Simulation summary

Formula	System	Theory	Remark	C_Q (e²qQ/h) of ¹¹⁵In [MHz]
InGaZnO4 with an amorphous structure	In atom (bonded to 5 O; 3.28 Å from the defect) at interstitial H (charge -1; as a hydroxyl; nearest metals Ga at 2.5 Å, In at 2.6 Å, Zn at 2.8 Å, Zn at 2.9 Å and In at 3.1 Å)	HSE06 on r2SCAN geometries	such values missed their lab check, which had only other elements; a learned potential made the glass; it may ionize in a larger cell; metals trap two of the electrons, and in HSE06 such forms are almost never as stable as charge +1; the sign means little, as η is near 1	-176